Calculated properties

RPBE run on diffusion of the Al self-interstitial along the (211) twin boundary in θ-CuAl2 (remark: not checked against measurements; the defect's lowest form includes an antisite, and might come apart) finished: energy of the defect at the boundary minus that of the same defect in bulk CuAl2 = -0.59 eV
RPBE run on diffusion of the Al vacancy along the metastable form of the coincidence interface of Al-terminated θ-CuAl2(001) with N-terminated WC-type TaN(0001), matched at 3:15 surface cells, rotated by 15°, TaN strained by 0.1% and -3.7% (remark: the same calculation in r2SCAN missed its lab check; an idealized interface; the clean interface may be only metastable; a lower structure may exist) finished: energy of the defect at the boundary minus that of the same defect in bulk CuAl2 = -1.34 eV